First-principles data

formula; case; functional; remark; Bader charge of C (ground state) [e]; Bader charge of C (with the core hole, counting its charge) [e]; adsorbate's gain of Bader electrons with the core hole (which overstates the charge transfer)
Cu(111) (clean surface); "C atom (bonded to H and 2 C, and to Cu of the surface; one of 2 alike) of intact adsorbed MgCp2, coverage = 1.14/nm2"; r2SCAN on r2SCAN+rVV10 geometries; "partly dissociated, with a bond stretched by over 18%; at best metastable, as a reacted form is lower"; -0.19; -1.27; 0.55